Computed values

r2SCAN+rVV10//rev-vdW-DF2 gives the reaction Ru(acac)2(CO)2* → Ru(acac)2(CO)* + CO* on Ru(0001) precovered with 5.7 NH per nm² (1.59 nm² cell, acac: acetylacetonate) (remark: the same calculation in rev-vdW-DF2 missed its lab check on clean surfaces' barriers) an E_TS − E_IS, with the adsorbed reactant as initial state of 0.14 eV and a ΔE_TS relative to the clean surface (gas-phase reference for both) of 0.77 eV.

optB88-vdW//rev-vdW-DF2 gives MoCl2* → MoCl* + Cl* on Mo(110) precovered with 5.3 C/nm² (1.12 nm² surface supercell) (remark: the same calculation in rev-vdW-DF2 missed its lab check on clean surfaces' barriers; the surface itself rearranges; the layer has a lower arrangement that the search missed; the layer rearranges into a higher form than its reference, and a lower one may exist) an E_TS − E_IS, with the adsorbed reactant as initial state of 0.27 eV.